Simulation summary

compound  space group  theory  result
TiIrZn2  Pmmn  r2SCAN meta-GGA  interband part of Im ε(ω) at a photon energy of 0.5 eV 11; interband part of Im ε(ω) at a photon energy of 0.75 eV 16; interband part of Im ε(ω) at a photon energy of 1 eV 25; interband part of Im ε(ω) at a photon energy of 1.25 eV 34; interband part of Im ε(ω) at a photon energy of 1.5 eV 32; interband part of Im ε(ω) at a photon energy of 2 eV 26
tetragonal Y2FeAl8  P4/mmm, tetragonal  r2SCAN meta-GGA  T_MFA 723 K; paramagnetic Curie temperature θ_p -395 K; spin-wave bandwidth 355 meV
hexagonal TaV5  P63/mmc, hexagonal  r2SCAN meta-GGA  Re ε_r at 633 nm wavelength 1.6; ε_2 at 633 nm 43
cubic Ho3Os4Si13  Pm-3n, cubic  r2SCAN meta-GGA  mean atoms-in-molecules (AIM) charge on Ho 1.70 e; mean atoms-in-molecules (AIM) charge on Os -1.84 e; mean atoms-in-molecules (AIM) charge on Si 0.17 e
orthorhombic Hf2ZrCoCu2Al3  Amm2, orthorhombic  r2SCAN meta-GGA  Hf 5d orbital occupancy per atom 3.1; barycentre of the filled part of the Hf 5d band referenced to the Fermi energy -2.05 eV; Zr 4d orbital occupancy per atom 3.1; barycentre of the filled part of the Zr 4d band referenced to the Fermi energy -1.88 eV; Co 3d orbital occupancy per atom 8.0; barycentre of the filled part of the Co 3d band referenced to the Fermi energy -1.62 eV
La2YC6  C2/m  r2SCAN meta-GGA  Re ε_r at 633 nm wavelength -5.6; ε_2 at 633 nm 1.2
PbO  Cmcm  r2SCAN+rVV10  average electron effective mass 0.42 m_0
hexagonal MoPd5  P-62m, hexagonal  r2SCAN meta-GGA  11 component of the elastic stiffness tensor in Voigt notation 310 GPa; 12 component of the elastic stiffness tensor in Voigt notation 176 GPa; 13 component of the elastic stiffness tensor in Voigt notation 147 GPa; 33 component of the elastic stiffness tensor in Voigt notation 371 GPa; 44 component of the elastic stiffness tensor in Voigt notation 32.1 GPa